crystal, case, method, Si–N bond length of the newly formed bond in the product [Å]
"β-Si3N4(0001) (surface groups per nm²: 6.0 Si-H, 6.0 NH)", "reaction N-H* + SiMe3(NMe2) → N-SiMe3* + HNMe2 (SiMe3(NMe2) = (dimethylamino)trimethylsilane), lateral cell area: 1.50 nm²", r2SCAN+rVV10, 1.79